RbNa2AgO2 in I4/mmm, no. 139, on the lattice of CsNa2AgO2 by GGA-PBEsol -> Voigt–Reuss–Hill shear modulus 8.44 GPa, VRH Young's modulus 23.22 GPa, elastic constant C11 56.45 GPa, elastic constant C12 21.47 GPa, elastic constant C13 24.86 GPa
AgScInAl in Pmmm by vdW-DF (remark: doubtful: it includes the strain energy of another functional's geometry) -> formation energy -0.24 eV atom⁻¹